Calculated properties

RS-DDH predicts that trigonal RbLiMoO4 (#159) has a theoretical band gap of 8.04 eV.

rVV10 predicts that triclinic C50H60N4S2 (#2) (at 4 GPa) (remark: doubtful: the cell isn't fully relaxed) has a theoretical band gap of 0.72 eV.

HSE06 predicts that orthorhombic Ag2SnS2Te (#36) has a theoretical band gap of 1.20 eV.

HSE12s+SOC predicts that orthorhombic Ta3W (#71) (+3.6% shear strain between [100] and [010]) has a theoretical band gap of 0.00 eV.